{"formula": "Mg–Au pair (neutral atoms, isolated)", "case": "most stable electronic state found", "xc": "scalar-relativistic r²SCAN", "excitation energy from the lowest to the next electron configuration found at 0.25 Å [eV]": 0.06, "excitation energy from the lowest to the next electron configuration found at 0.3 Å [eV]": 0.82, "excitation energy from the lowest to the next electron configuration found at 0.35 Å [eV]": 0.51, "excitation energy from the lowest to the next electron configuration found at 0.4 Å [eV]": 0.05, "excitation energy from the lowest to the next electron configuration found at 0.45 Å [eV]": 0.10, "excitation energy from the lowest to the next electron configuration found at 0.6 Å [eV]": 0.47}
{"formula": "the gas-phase dissociative ionization e⁻ + Ru(acac)2(CO)2 → Ru(acac)2(CO)⁺ + CO + 2 e⁻", "case": "acac: acetylacetonato", "xc": "B2GP-PLYP-D3(BJ)//ωB97X-D3(BJ)", "remark": "not checked against measurements", "minimum energy thermochemically required for the reaction at 0 K [eV]": 8.78}
{"formula": "reaction 2 AlH3(N(CH3)3)(g) + MoO2Cl2(g) → Mo(s) + 2 AlCl(g) + N(CH3)3(g) + HCN(g) + 2 CO(g) + 7 H2(g)", "xc": "RPBE//rev-vdW-DF2", "remark": "this method missed its lab check, putting depositions too far uphill", "ΔE_el for the reaction [eV]": 6.48, "ΔG_rxn (200 °C, each gas at 1 bar) [eV]": -1.09, "ΔG_rxn (300 °C, each gas at 1 bar) [eV]": -2.43, "ΔG_rxn (400 °C, each gas at 1 bar) [eV]": -3.77}
{"formula": "gaseous AlH2Cl", "case": "name: chlorodihydridoaluminium", "xc": "ωB97M-V//ωB97X-D3(BJ)", "vertical ionization potential [eV]": 11.16, "AIE [eV]": 10.73}
{"formula": "(010) 180° domain wall in orthorhombic Pca21 HfO2", "case": "reversed tetragonal pattern, in-register polar layers, locally Pbca, under -2% biaxial strain across the polar axis", "xc": "DFT (PBEsol)", "remark": "not checked against measurements", "σ_DW [mJ/m²]": -68.4, "barrier for the whole wall to move one step, with oxygen staying in its cation tetrahedron [mJ/m²]": 470.0, "cross-wall polarization change (O staying in its cation tetrahedron) [μC/cm²]": 120.9}
{"formula": "α-quartz SiO2", "case": "Sn on the Si site adjacent to Mg on the Si site (Sn(Si)–Mg(Si)), total magnetization (μB): 2 for q = +2, 1 for q = +1, metastable minimum for q = +1", "xc": "HISS", "remark": "it has rearranged away from the named sites; the same atoms are lower as another defect", "offset ΔQ of the potential energy curve minima for charge states +2 and +1 [amu^½ Å]": 2.82, "largest shift in atomic position between the relaxed +2 and +1 charge states [Å]": 0.26}
{"formula": "InGaZnO4", "sg": "P2/m", "case": "S on O's site, Ga and Zn ordered in rows, charge +1, spin 1/2, on the O site with 2 Ga and 2 Zn at a mean 2.03 Å, about Cs symmetry, nucleus: Zn with 4 O at 1.91 to 2.02 Å and 1 S at 2.46 Å, 2.46 Å from the atom with the most spin", "xc": "r²SCAN on HSE06 geometries", "remark": "this charge is never the stable one; the isotropic part lacks core polarization", "⁶⁷Zn Fermi contact parameter a [MHz]": -30.1, "⁶⁷Zn dipolar hyperfine coupling T (A∥ = a_iso + 2T) [MHz]": 6.75}
{"formula": "cubic NiAl", "sg": "Pm-3m", "case": "Al randomly substituted for Ni, Ni-site fraction 6%, overall site fraction 2.8/100", "xc": "r²SCAN on PBEsol geometries", "approximate Ni share of the projected DOS at the Fermi level [%]": 90, "approximate Al share of the projected DOS at the Fermi level [%]": 10}